{"formula": "PbHfTe2Se2", "case": "ultrathin sheet, using the HfSnTe2Se2 cell parameters", "xc": "revPBE", "remark": "doubtful", "DOS within ~0.2 eV of EF [states/eV per atom]": 0.427}
{"formula": "TaCrSe2Te2", "sg": "P-6m2", "xc": "rVV10", "remark": "not the ground state", "DOS within ~0.2 eV of EF [states/eV per atom]": 0.752, "spin polarization around the Fermi energy [%]": 39.06, "largest local spin magnetic moment μ_spin [μB]": 2.143}